DFT results

At the r²SCAN+rVV10 level, CF₂ adsorbed on the clean anatase TiO₂(001) surface (molecularly adsorbed at 0.78 per nm²) (remark: the real surface's reconstruction is left out; the surface is metastable, as it has a lower form; at best metastable, as a reacted form is lower in r2SCAN+rVV10; a bond of the surface opens) shows a Bader net charge on the adsorbed molecule or its fragments of 0.11 e and an adsorption-induced change in vacuum level, ΔE_vac of 0.62 eV.

At the RPBE//rev-vdW-DF2 level, SiH₂I₂* → SiHI₂* + H* on Ni/Si-terminated NiSi(111) with 1.3 iPr-amd per nm² (1.54 nm² cell, iPr-amd: N,N'-diisopropylacetamidinate) (remark: not checked against measurements; an adsorbed state may be short-lived) shows a ΔE_rxn (species adsorbed separately) of -0.29 eV.

At the LAK ΔSCF on r²SCAN geometries level, a Zn atom (with a share of the trapped electrons; neighbours O at 1.96, 2.06 and 2.16 Å; nearest metal Ga at 2.33 Å; 1.83 Å from the defect) at an O vacancy holding one H (charge -1; as H on metal; the missing O was bonded to 1 In, 1 Ga and 2 Zn; nearest metals Ga at 1.8 Å, Zn at 1.8 Å, In at 2.4 Å, Zn at 2.4 Å and Ga at 2.6 Å) in a-InGaZnO (In:Ga:Zn = 3:2:1) (remark: not checked against measurements; a learned potential made the glass; it may ionize in a larger cell; metals trap two of the electrons, and in HSE06 such forms are almost never as stable as charge +1; without the cell's charged background, about 0.2 eV higher per unit of positive charge) shows a ΔEB(Zn 2p) with respect to the pristine-film Zn average of -0.07 eV.

At the r²SCAN+rVV10//rev-vdW-DF2 level, *SiClF₂ → *SiClF + *F on the Co/Si-terminated CoSi₂(110) facet (remark: the same calculation in rev-vdW-DF2 missed its lab check) shows an intrinsic activation energy of the surface step, from the adsorbed reactant of 0.44 eV.

At the r²SCAN+rVV10//rev-vdW-DF2 level, Cl loss from SiCl₂* to give SiCl* and Cl* on the Si-terminated (110) facet of Mo₃Si already carrying 14.8 N adatoms per nm² (1.35 nm² of surface per periodic cell) (remark: the same calculation in rev-vdW-DF2 missed its lab check on clean surfaces' barriers; the layer has a lower arrangement that the search missed; the surface itself rearranges; may include a further rebuilding of the surface; any barrier to entering the layer is left out) shows an Ea,app (from the gas-phase reactant) of -2.14 eV.

According to r²SCAN molecular dynamics, a lattice Ga atom given an initial recoil energy in ordered In₀.₅Ga₀.₅As (single 24.8 eV PKA trajectory in CuAu-ordered zinc blende, 144-atom cell, T = 0 K, struck atom bonded to 4 As, kick [-0.41 -1 -0.02] at 41° from the nearest bond, line passing 1.3 Å from the As atom 4.7 Å ahead) has a ΔE_pot at 5.39 fs (relative to the pristine crystal) of 0.85 eV, a ΔE_pot at 8.17 fs (relative to the pristine crystal) of 1.91 eV, a ΔE_pot at 12.49 fs (relative to the pristine crystal) of 3.99 eV, a ΔE_pot at 17.05 fs (relative to the pristine crystal) of 5.29 eV, a ΔE_pot at 26.63 fs (relative to the pristine crystal) of 4.46 eV and a ΔE_pot at 38.17 fs (relative to the pristine crystal) of 6.95 eV.

At the HISS level, an O vacancy with added 2 F near the interface of amorphous Al2O3 on SnO(001) (2.7 Å into the SnO from interface 1) (remark: one site in one model; includes a wider rearrangement of the stack; a lower state of another sort isn't counted; its depth differs with its charge; not checked against measurements) shows a ΔE(passivation) with F₂ molecules as the source or sink of atoms, for εF at midgap in SnO (negative values exothermic) of -6.90 eV and a passivation reaction energy (negative if exothermic) from 2 HF, releasing H2 (Fermi level at mid-gap of SnO) of -0.82 eV.

At the PBEsol level, Mo randomly substituted for Si in tetragonal MoSi₂ (space group I4/mmm) (5.8 per 100 lattice sites, i.e. 9% of the Si sublattice, ferromagnetic initialization) (remark: relaxed without spin) shows a magnetic moment magnitude averaged over atoms of 0.00 μB and a largest local magnetic moment magnitude of 0.00 μB.